Calculations on ZrGeO4 (Cmmm) with LDA yield a polycrystalline transverse sound velocity of 4.376 km/s and a Debye temperature from elastic constants of 657.2 K.